Simulation summary

formula	symmetry	system	functional	remark	result
gas-phase reaction PdCl2(tmeda) → PdCl2 + tmeda	-	tmeda: tetramethylethylenediamine	r2SCAN-D4//PBE0-D3(BJ)	not checked against measurements; spin-orbit coupling is treated only roughly; the program warned about an electronic state	BDE at 298 K 306.3 kJ mol⁻¹
gaseous SF4Cl⁻	-	singlet, anion of: chlorotetrafluorosulfur	ωB97X-D3(BJ)	-	widest angle at sulfur between two S–F bonds 171 degrees
α-cristobalite SiO2(101) with 4.9 single silanols per nm²	-	reaction O-ZrCl3* + H2O → O-ZrCl2(OH)* + HCl (co-reactant's ligand exchange; following O-H* + ZrCl4 → O-ZrCl3* + HCl; the grafted Zr is bonded to one O and one OH of the surface), 1.63 nm² cell	rev-vdW-DF2//r2SCAN+rVV10	not checked against measurements	E<sub>ads</sub> before reaction (negative = bound) -0.90 eV; reaction energy ΔE, separated reactants → separated products 0.24 eV; reaction energy ΔE, separated reactants → adsorbed products (before desorption) 0.02 eV; energy required to desorb the gaseous product 0.22 eV
indium zinc oxide (amorphous, 1 In per 1 Zn)	-	O atom (bonded to 1 In and 3 Zn; 3.43 Å from the defect) at interstitial H (charge -1; as a hydroxyl; nearest metals Zn at 2.5 Å, Zn at 2.6 Å, Zn at 2.7 Å, In at 2.8 Å and Zn at 3.0 Å)	r2SCAN meta-GGA	not checked against measurements; a learned potential made the glass; it may ionize in a larger cell; metals trap two of the electrons, and in HSE06 such forms are almost never as stable as charge +1; includes a lasting rearrangement of the glass; without the cell's charged background, about 0.2 eV higher per unit of positive charge; with the core hole its sign may differ	initial-state O 1s core-level binding energy shift relative to the O average in the defect-free film 0.11 eV; initial-state contribution to the O 1s binding energy shift, referenced to the same atom with no defect present 0.03 eV
diamond-cubic Ge	-	Va<sub>Ge</sub>-H<sub>i</sub> complex, spin magnetic moments of 1 and 0 μB in charge states 0 and -1, respectively	DD-r2SCAN	the spin is unsure; a lower electronic state was found; such values missed their lab check	free-to-bound emission linewidth at 0 K (electron capture in charge state 0) 0.08 eV; luminescence band width at 0 K for capture of a hole by the defect with charge -1 0.04 eV
clean RuAl(110) surface	-	surface Ru atom (bonded to 6 Al and 4 Ru, and to Cl of the adsorbate; level with the adsorbate-free surface's top heavy atom; one of 2 alike) beside reacted NbCl5 (split into Cl3Nb (on Al and Ru) and 2 × Cl (on Al and Ru)), θ = 1.00 nm⁻²	r2SCAN+rVV10	other products may be lower	smallest bonded Ru–Al distance 2.51 angstrom; longest Ru-Al bond distance 2.63 angstrom; shortest Ru-Ru bond distance 2.92 angstrom; d<sub>max</sub>(Ru–Ru) 3.07 angstrom; Ru–Cl(ads) bond length 2.46 angstrom
ferroelectric orthorhombic HfO<sub>2</sub>	-	Ta<sub>Hf</sub>, spin magnetic moments of 1 and 0 μB in charge states -4 and -5, respectively	HSE06 hybrid DFT	an unsure charge correction; such barriers missed their lab check, and real ones can be far lower	classical barrier for electron capture at charge state -4 (configuration-coordinate diagram) 0.05 eV; Marcus barrier height for electron trapping at the defect with charge -4 0.05 eV
diamond cubic Si	-	Cd<sub>Si</sub>, charge +1, spin 3/2, about Td symmetry, nucleus: Si with 4 Si at 2.33 to 2.36 Å, 3.89 Å from the atom with the most spin, mean of 12 alike	DD-PBE0 on HSE06 geometries	the isotropic part lacks core polarization	²⁹Si isotropic hf coupling (A<sub>xx</sub> + A<sub>yy</sub> + A<sub>zz</sub>)/3 0.77 MHz; b(²⁹Si) (A∥ = a + 2b) -1.14 MHz
clean (100) facet of the cubic polymorph of TaN (distorted structure)	-	C atom (bonded to H and 2 C, and to Ta of the surface; C-C 1.49 Å, C-surface Ta 2.32 Å) of intact adsorbed pyridine, θ = 0.65 nm⁻²	RPBE ΔSCF on r2SCAN+rVV10 geometries	not checked against measurements; the thin slab distorts; the surface is metastable, as it has a lower form; the slab is probably too thin, so it may be 0.4 eV off	core-level C 1s binding-energy shift (relative to C bonded to H and 2 C in gaseous pyridine, 1.39 and 1.39 Å from its heavy neighbours, after adding the adsorbate-free surface's work function) -3.45 eV
gas-phase dissociative electron attachment e⁻ + InH2Ph → InHPh⁻ + H	-	-	PBE0-D3(BJ)//ωB97X-D3(BJ)	not checked against measurements	thermodynamic threshold energy at 0 K 1.41 eV
bare Cu(111) slab	-	reaction Hf(OtBu)4 → C16H35HfO4* + H* (by C-H scission; Hf(OtBu)4 = tetrakis(tert-butoxo)hafnium), 1.48 nm² periodic slab model	RPBE//r2SCAN+rVV10	not checked against measurements	energy of the adsorbed products relative to the separated reactants, with surface annealing 3.75 eV
IrO<sub>2</sub>	P4<sub>2</sub>/mnm, No. 136	Al diffusion by exchange with a vacancy, replacing iridium, with an iridium-site vacancy as its partner	RPBE on r2SCAN geometries	not checked against measurements	solute–vacancy binding energy (positive = attractive) -0.02 eV
Mg-Ti co-doped wurtzite AlN with 8.33% Mg and 8.33% Ti on the cation sites	-	(0001)-oriented film at -3% biaxial strain, single Al<sub>40</sub>Mg<sub>4</sub>Ti<sub>4</sub>N<sub>48</sub> special quasirandom structure	r2SCAN+rVV10	not checked against measurements	cell length a 3.053 angstrom; c 5.081 angstrom
Ru2Si	Pnma	free-standing 0.4 nm thick (010) film, 2 atomic layers, 300 K, current along [100]	r2SCAN meta-GGA	not checked against measurements; very sensitive to the Fermi level	conductance per unit width in the ballistic limit (Fermi energy shifted by -0.2 eV) 4.37 G₀/nm; conductance per unit width in the ballistic limit (Fermi energy shifted by -0.1 eV) 2.97 G₀/nm; conductance per unit width in the ballistic limit (Fermi energy shifted by +0.1 eV) 3.41 G₀/nm; conductance per unit width in the ballistic limit (Fermi energy shifted by +0.2 eV) 4.55 G₀/nm
AbC BcA stacking configuration of the parallel SnSe<sub>2</sub>-on-HfSe<sub>2</sub> bilayer	-	stacking listed bottom to top, anions in uppercase, layers strained to a common in-plane lattice constant	HSE06 on r2SCAN+rVV10 geometries	not checked against measurements	valence band edge E<sub>v</sub> at the zone centre relative to the vacuum above the top surface -6.248 eV; contribution of layer 1 from the bottom to the valence band maximum 98 %; contribution of layer 2 from the bottom to the valence band maximum 2 %; conduction band minimum at M relative to the top vacuum level -5.089 eV; layer-projected weight of the conduction band minimum (CBM) on layer 1 from the bottom 24 %; layer-projected weight of the conduction band minimum (CBM) on layer 2 from the bottom 76 %
SiH<sub>2</sub>SiH<sub>2</sub> on Si-terminated CoSi<sub>2</sub>(111)	-	-	RPBE//rev-vdW-DF2	the same calculation in rev-vdW-DF2 missed its lab check; a bond is so stretched that an adsorbate may be little more than its pieces; some starts fell apart, so it may be short-lived	reaction energy of formation from gaseous SiH<sub>4</sub> and gaseous H<sub>2</sub> -0.78 eV